[PBE0-D3(BJ)//ωB97X-D3(BJ)] ion-pair production in the gas phase (e + MnBr(CO)3 → Mn(CO)3⁺ + Br⁻ + e) (remark: not checked against measurements): thermochemical threshold at 0 K = 6.78 eV
[r²SCAN] baddeleyite-type HfO2, Tc-on-Hf substitution, net spin 1 μB at charge -4 and 0 μB at charge -5 (remark: one charge is never the lowest (negative U); an unsure charge correction; such values missed their lab check): relaxation energy in charge state -4, from the equilibrium geometry of charge state -5 = 0.78 eV, S (q = -4, from the q = -5 geometry) = 21, effective vibrational energy ħΩ of the charge -4 state along the -4/-5 configuration coordinate = 28 meV, relaxation energy in charge state -5, from the equilibrium geometry of charge state -4 = 0.73 eV, S (q = -5, from the q = -4 geometry) = 20, effective vibrational energy ħΩ of the charge -5 state along the -4/-5 configuration coordinate = 27 meV
[PBEsol on rescaled r²SCAN geometries] hexagonal ruthenium [P63/mmc, #194], free-standing (10-10) slab, 1.17 nm thick,, 10 atomic layers, both faces Ru-terminated and cut 0.78 Å above the next layer, with 8.7 O atoms/nm² adsorbed in an ordered layer on the top face (remark: not checked against measurements): energy of adsorption per oxygen atom from 1/2 O2, negative when bound, neglecting zero-point vibrations = -2.76 eV
[PBE0-D3(BJ)/SMD//B3LYP-D4 with no outer waters] aqueous conversion of [Bi(C2O4)(H2O)6]⁺ (square antiprismatic, singlet, ligand bound by 2 carboxyl O) to [Bi(C2O4)(H2O)4]⁺ (octahedral, singlet, ligand bound by 2 carboxyl O), balanced by liquid water; ligand, in any protonation state: oxalate (remark: not checked against measurements): ΔG°(25 °C) = -5.7 kJ/mol
[RPBE on rescaled PBEsol geometries] NiSi2, (110) surface, fluorite structure, unreconstructed, terrace ending in a whole Si-Ni-Si layer, vicinal to (111), third lowest-energy edge termination in PBEsol at midway chemical potentials, whose least coordinated atom is Si with 3 neighbours, with 1 more Si atom per period than the crystal and its terraces would have (remark: not checked against measurements): E_vac − EF = 4.76 eV
[r²SCAN] amorphous InGaZnO4, Zn atom (bonded to 4 O; 3.88 Å from the defect) (the higher in shift of 2 such) at an O vacancy holding one H (charge -1; as H on metal; the missing O was bonded to 1 In and 3 Ga; nearest metals Ga at 2.0 Å, Ga at 2.2 Å, Ga at 2.5 Å, In at 2.5 Å and In at 2.9 Å) (remark: not checked against measurements; a learned potential made the glass; metals trap two of the electrons, and in HSE06 such forms are almost never as stable as charge +1; without the cell's charged background, about 0.2 eV higher per unit of positive charge; with the core hole its sign may differ): initial-state chemical shift of the Zn 1s binding energy from its mean in the defect-free film = 0.10 eV, initial-state ΔBE(Zn 1s) vs. the same atom without the defect = -0.01 eV
[r²SCAN+rVV10] bare Mo(110) surface, surface Mo atom (bonded to 10 Mo, and to O and Ru of the adsorbate; level with the adsorbate-free surface's top heavy atom; one of 3 alike) beside reacted RuO4 (split into ORu (on Mo) and 3 × O (on Mo)), coverage 0.89 per nm² (remark: other products may be lower): minimum bond distance r_min(Mo–Mo) = 2.62 angstrom, longest Mo–Mo bond = 3.41 angstrom, r(Mo_surf–O_ads) = 2.06 angstrom, r(Mo_surf–Ru_ads) = 2.43 angstrom
[r²SCAN + T-matrix and Boltzmann transport] wurtzite ZnO [P63mc], Ti on Zn's site, charge +2, no free-carrier scattering, 1e20 defects/cm³ (remark: this method missed its lab check on dopants that give free carriers; the defect's scattering is probably a little low): κL (⊥ c, 300 K) = 36.1 W/(m·K), lattice thermal conductivity along the c axis at 300 K = 38.3 W/(m·K)